DFT results

When TeO₂ (space group C2/c) is calculated with r²SCAN+rVV10, the harmonic mean of the directional hole effective masses is 0.965 m_0.